According to r2SCAN+rVV10, the (103) face of tetragonal CdI [I4/mmm] (remark: perhaps lowered by a distortion) has a surface energy of 0.2 J/m². At the DFT-PBE level, the (111) face of tetragonal Hg2Rh [P4/mmm] shows a surface energy of 0.8 J/m². At the r2SCAN+rVV10 level, the (10-11) face of trigonal Bi2O3 [P-3m1] (remark: perhaps lowered by a distortion) shows a surface energy of 0.4 J/m². According to DFT-r2SCAN, the (0001) face of trigonal Cu2Li2Lu2P3 [P-3m1] has a surface energy of 0.5 J/m². At the r2SCAN+rVV10 level, the (100) face of orthorhombic BiBrS [Pnma] shows a surface energy of 0.2 J/m². According to r2SCAN+rVV10, the (100) face of tetragonal Br4Cs2Pd [I4/mmm] has a surface energy of 0.2 J/m². At the DFT-r2SCAN level, the (001) face of monoclinic Hf2S6TlZr [C2/m] shows a surface energy of 0.1 J/m². At the DFT-r2SCAN level, the (110) surface of Ba2AlTaO6 [Fm-3m] shows a surface energy of 1.3 J/m².